First-principles data

[r2SCAN+rVV10] tetragonal Sc5GeTe4 (I4/m, tetragonal): density = 5.50 g/cm3, signed distance to the hull of all other phases (positive above) = 24 meV per atom, cohesive energy (E_coh) = 4.81 eV per atom, N(E_F) = 0.61 per eV per atom
[r²SCAN] cubic Tb2MnSe4 (Fd-3m, cubic): density = 5.85 g/cm3, signed distance to the hull of all other phases (positive above) = 18 meV per atom
[r²SCAN] cubic Tb4PtGa12 (Im-3m, cubic): density = 8.80 g/cm3, signed distance to the hull of all other phases (positive above) = -7 meV per atom, N(E_F) = 0.19 per eV per atom
[r2SCAN+U] rhombohedral CdNiF6 (R-3, rhombohedral): density = 4.83 g/cm3, signed distance to the hull of all other phases (positive above) = -68 meV per atom
[r²SCAN] rhombohedral Li2Cu2Si (R-3m, rhombohedral): density = 4.62 g/cm3, signed distance to the hull of all other phases (positive above) = 17 meV per atom, cohesive energy (E_coh) = 3.34 eV per atom, N(E_F) = 0.21 per eV per atom
[r²SCAN] tetragonal In2MoO6 (P4_2/mnm, tetragonal): density = 6.33 g/cm3, signed distance to the hull of all other phases (positive above) = 79 meV per atom, cohesive energy (E_coh) = 4.95 eV per atom
[r²SCAN] tetragonal UNi4P2 (P4_2/mnm, tetragonal): density = 9.87 g/cm3, signed distance to the hull of all other phases (positive above) = -18 meV per atom, cohesive energy (E_coh) = 5.14 eV per atom, N(E_F) = 0.73 per eV per atom
[r²SCAN] tetragonal MgGaAl (I4_1/amd, tetragonal): density = 3.76 g/cm3, signed distance to the hull of all other phases (positive above) = 77 meV per atom, cohesive energy (E_coh) = 2.76 eV per atom, N(E_F) = 0.38 per eV per atom
[r²SCAN] triclinic SrFeN2 (P-1, triclinic): density = 4.96 g/cm3, signed distance to the hull of all other phases (positive above) = 36 meV per atom, cohesive energy (E_coh) = 4.58 eV per atom
[r²SCAN] trigonal Fe3GaSi2 (P-3m1, trigonal): density = 7.68 g/cm3, signed distance to the hull of all other phases (positive above) = 111 meV per atom, cohesive energy (E_coh) = 4.47 eV per atom, N(E_F) = 0.38 per eV per atom
[r2SCAN+U] 9R-BaMnO3 (R-3m): density = 6.15 g/cm3, signed distance to the hull of all other phases (positive above) = -27 meV per atom [experiment: BaMnO3 (β, hexagonal, P63/mmc): density = 6.07 g/cm³ (pycnometry)]
[r²SCAN] MnP-type RhAs: density = 9.44 g/cm3, signed distance to the hull of all other phases (positive above) = 24 meV per atom, N(E_F) = 0.43 per eV per atom [experiment: density = 9.72 g/cm³ (cherepanovite)]
[r2SCAN+rVV10] tetragonal AlPO4 (I-4, tetragonal): density = 2.29 g/cm3, signed distance to the hull of all other phases (positive above) = 21 meV per atom, cohesive energy (E_coh) = 5.97 eV per atom [experiment: AlPO4 (phase not stated): density = 2.56 g/cm³ (296 K)]
[r²SCAN] tetragonal ThRh2Cu (P4/mmm, tetragonal): density = 12.26 g/cm3, signed distance to the hull of all other phases (positive above) = -41 meV per atom, cohesive energy (E_coh) = 5.84 eV per atom, N(E_F) = 0.34 per eV per atom
[r²SCAN] tetragonal V4Ga2N (I4_1/amd, tetragonal): density = 6.68 g/cm3, signed distance to the hull of all other phases (positive above) = 66 meV per atom, cohesive energy (E_coh) = 4.74 eV per atom, N(E_F) = 0.45 per eV per atom
[optB86b-vdW] geikielite (MgTiO3) (R-3, rhombohedral): density = 3.87 g/cm3, signed distance to the hull of all other phases (positive above) = -27 meV per atom [experiment: density = 4 g/cm³ (hexagonal, approximate)]
[r2SCAN+rVV10] rhombohedral CdIn4Sb4S (R3m, rhombohedral): density = 5.51 g/cm3, signed distance to the hull of all other phases (positive above) = 36 meV per atom, cohesive energy (E_coh) = 2.90 eV per atom, N(E_F) = 0.00 per eV per atom
[r2SCAN+U] Sr2GdCu2NbO8 (I4/mcm): density = 6.49 g/cm3, signed distance to the hull of all other phases (positive above) = 5 meV per atom
[r²SCAN] cubic IrCu3 (Pm-3m, cubic): density = 13.02 g/cm3, signed distance to the hull of all other phases (positive above) = 105 meV per atom, cohesive energy (E_coh) = 4.59 eV per atom, N(E_F) = 0.65 per eV per atom
[r²SCAN] YMgIn (P63/mmc): density = 5.06 g/cm3, signed distance to the hull of all other phases (positive above) = 63 meV per atom, cohesive energy (E_coh) = 3.20 eV per atom, N(E_F) = 0.18 per eV per atom
[r²SCAN] hexagonal YPd2Al3 (P6/mmm, hexagonal): density = 6.07 g/cm3, signed distance to the hull of all other phases (positive above) = -35 meV per atom, cohesive energy (E_coh) = 4.75 eV per atom, N(E_F) = 0.37 per eV per atom
[r²SCAN] cubic Ni3Sn (Fm-3m, cubic): density = 9.71 g/cm3, signed distance to the hull of all other phases (positive above) = 56 meV per atom, cohesive energy (E_coh) = 4.38 eV per atom, N(E_F) = 0.65 per eV per atom
[revTPSS] cubic Au (Fm-3m, cubic): density = 19.26 g/cm3, N(E_F) = 0.28 per eV per atom [experiment: density = 19.3 g/cm³ (native gold)]
[r²SCAN] hexagonal ScHf3 (P6_3/mmc, hexagonal): density = 10.65 g/cm3, signed distance to the hull of all other phases (positive above) = 11 meV per atom, cohesive energy (E_coh) = 5.77 eV per atom, N(E_F) = 0.62 per eV per atom
[r²SCAN] monoclinic K2Cd3GeAs4 (Cm, monoclinic): density = 4.81 g/cm3, signed distance to the hull of all other phases (positive above) = 39 meV per atom, cohesive energy (E_coh) = 2.40 eV per atom, N(E_F) = 0.18 per eV per atom
[r²SCAN] triclinic ordered Ga1.5Al0.5O3 (P-1, triclinic): density = 5.42 g/cm3, signed distance to the hull of all other phases (positive above) = 3 meV per atom, cohesive energy (E_coh) = 5.30 eV per atom
[r2SCAN+rVV10] rhombohedral Sr2P2S6 (R-3, rhombohedral): density = 2.95 g/cm3, signed distance to the hull of all other phases (positive above) = 101 meV per atom, cohesive energy (E_coh) = 4.18 eV per atom
[r²SCAN] VB3 (C2/m): density = 4.49 g/cm3, signed distance to the hull of all other phases (positive above) = 35 meV per atom, cohesive energy (E_coh) = 6.36 eV per atom, N(E_F) = 0.18 per eV per atom
[GGA-PBEsol] orthorhombic LiSr3Tl (Cmcm, orthorhombic): density = 4.28 g/cm3, signed distance to the hull of all other phases (positive above) = 15 meV per atom, N(E_F) = 0.83 per eV per atom
[r²SCAN] orthorhombic Sc3AuN (Imma, orthorhombic): density = 6.82 g/cm3, signed distance to the hull of all other phases (positive above) = -30 meV per atom, cohesive energy (E_coh) = 5.38 eV per atom, N(E_F) = 0.73 per eV per atom
[r²SCAN] hexagonal Ni3InGe2 (P6/mmm, hexagonal): density = 8.20 g/cm3, signed distance to the hull of all other phases (positive above) = -18 meV per atom, cohesive energy (E_coh) = 4.29 eV per atom, N(E_F) = 0.27 per eV per atom
[HSE06+D3] rhombohedral ordered Ga0.5Al0.5Bi (R3m, rhombohedral): density = 7.00 g/cm3, signed distance to the hull of all other phases (positive above) = 56 meV per atom